DFT results

compound, space group, functional, density [g/cm3], E_coh [eV/atom], total density of states (TDOS) at EF [per eV per atom]
LiLa2Rh2, #71, r2SCAN, 7.50, 4.65, 0.68